Computed values

According to PBEsol (partly with r²SCAN force constants) + T-matrix and Boltzmann transport, a molybdenum dopant on a silicon site (Mo_Si) in 4H-SiC (neutral defects on silicon k sites in 4H, 2 unpaired spins each, orientationally averaged) (remark: the same calculation in r2SCAN missed its lab check; leaves out scattering by the defect's spin or reorientation; from a small supercell, whose images affect the defect strongly) has a κ_lat(300 K) at a defect concentration of 1×10¹⁷ cm⁻³ of 420 W/m·K, a phononic thermal conductivity at 300 K with 1 × 10¹⁸ defects per cubic centimeter of 390 W/m·K, a kL (300 K, defect conc. 1e19 cm⁻³) of 298 W/m·K and a κL at 300 K with 1 × 10²⁰ defects/cm³ of 157 W/m·K.
At the r²SCAN+rVV10 level, Y,Ge-codoped t-HfO₂ (P42/nmc) with 12.5% Y and 6.25% Ge on the cation sublattice and 3.12% of O sites vacant for charge compensation (relaxed lattice parameters and positions (zero stress), one Hf₂₆Y₄Ge₂O₆₂ SQS, no configurational averaging) (remark: the tetragonal cell is distorted, and is tetragonal only on average) shows a mean qB(Y) of 2.25 e, a mean qB(Hf) of 2.73 e, a mean qB(Ge) of 2.51 e and a mean qB(O) of -1.37 e.
At the scalar-relativistic PBE0 level, an isolated pair of neutral Se and Zr atoms (lowest electronic state found, classical scattering by the repulsive part of the potential, by centre-of-mass energy) (remark: not checked against measurements) shows a cross section for momentum transfer at an energy of 100 eV of 4.66 Å², a cross section for momentum transfer at an energy of 300 eV of 2.86 Å², a cross section for momentum transfer at an energy of 1000 eV of 1.50 Å² and a cross section for momentum transfer at an energy of 3000 eV of 0.802 Å².
According to PBE0-D3(BJ)/SMD//B3LYP-D4 with 12 explicit outer waters, the acid dissociation [VO₂F(OH)]⁻ ⇌ [VO₃F]²⁻ + H⁺ in aqueous solution (remark: the same calculation in ωB97M-V/SMD missed its lab check; the method's mean absolute error on like measurements is 2.2 log units) has a −log₁₀ Ka (T = 25 °C) of 6.1.
According to ωB97M-V//ωB97X-D3(BJ), the PH₃⁺ + AlH + 2e⁻ fragmentation channel of gas-phase AlH(PH₃) under electron impact (remark: not checked against measurements) has an Eth (thermochemical, 0 K) of 10.04 eV.
According to PBE0-D3(BJ)//ωB97X-D3(BJ), the gas-phase dissociative electron attachment e⁻ + AlCl2(OEt) → AlCl(OEt)⁻ + Cl (remark: not checked against measurements) has an Eth (thermochemical, 0 K) of 3.03 eV.
At the transition-state theory on ωB97M-V//r²SCAN+rVV10 level, the reaction O-H* + MoO2Cl2 → O-MoO2Cl* + HCl at a full inhibitor layer of acetylacetone (enol) (bound by Hacac → C5H7O2* + H*; 0.7 per nm²) on amorphous SiO2 with 4.1 OH per nm² (1.45 nm² cell, gas at 10 Pa) (remark: not checked against measurements; one patch of a glass that a learned potential made; the slab has a lower form; with estimated vibrations) shows a log10 of the net rate per site in s⁻¹ at 250 °C, ignoring competing reactions of 0.9, a log10 of the net rate per site in s⁻¹ at 400 °C, ignoring competing reactions of 0.7 and a log10 of the net rate per site in s⁻¹ at 550 °C, ignoring competing reactions of 0.5.
According to HSE06 on r²SCAN geometries, a recoiling O atom in HfO2 (monoclinic baddeleyite structure, axes a < b < c, β = 99°, bonded to 4 Hf, 192-atom cell at 0 K, kicked along [-1 0.34 0.28], 20° from pointing at a bonded neighbour, on a line that passes 0.7 Å from the Hf atom 2.0 Å ahead, one trajectory after a recoil of 29.7 eV) (remark: not checked against measurements) has a stored energy E_stored of the displacement damage after structural relaxation of 5.07 eV.
At the GGA-PBEsol level, a 3-atom nickel nucleus on the clean GaAs(110) surface (lowest-energy configuration found, surface reaction allowed) (remark: the same calculation in r2SCAN+rVV10 missed its lab check; an atom lies within the surface; it reacts with the surface, and a lower structure may well be missing) shows an Eb = [n E_adatom/slab − E_cluster/slab − (n − 1) E_slab]/n of 0.19 eV, an excess energy per atom relative to the bulk metal of 0.65 eV and an Eb/n relative to isolated gas-phase atoms (positive = bound) of 4.81 eV.
According to LAK on r²SCAN geometries, an O atom (bonded to 3 In; 3.19 Å from the defect) at interstitial H (charge -1; as a hydroxyl; nearest metals In at 2.7 Å, In at 2.8 Å, In at 2.9 Å, In at 3.0 Å and In at 3.1 Å) in amorphous In2O3 (remark: such values missed their lab check; a learned potential made the glass; it may ionize in a larger cell; metals trap two of the electrons, and in HSE06 such forms are almost never as stable as charge +1) has an oxygen-17 quadrupolar coupling C_Q of 3.04 MHz.
According to transition-state theory on optB88-vdW//r²SCAN+rVV10, the reaction Ru(chd)(CO)3 → Ru(chd)(CO)2* + CO* (Ru(chd)(CO)3 = tricarbonyl(1,3-cyclohexadiene)ruthenium) at a full inhibitor layer of aniline (bound by aniline → C6H6N* + ½ H2; 1.9 per nm²), less one molecule per cell, on clean ruthenium (0001) surface (in-plane cell area 1.57 nm², pressure of the gas 10 Pa) (remark: not checked against measurements; with estimated vibrations) has a log10 of the net rate per site in s⁻¹ at 150 °C, ignoring competing reactions of 4.2, a log10 of the net rate per site in s⁻¹ at 250 °C, ignoring competing reactions of 4.1 and a log10 of the net rate per site in s⁻¹ at 350 °C, ignoring competing reactions of 4.0.
At the HSE level, N occupying the oxygen site in amorphous 4:1:1 In-Ga-Zn oxide (remark: a learned potential made the glass; not checked against measurements, and a related check on crystals missed) shows a standard deviation among sites of the thermodynamic charge transition level (+1/-1) of 0.24 eV and an RMS deviation of E(+1/-1) − EV from its site average of 0.26 eV.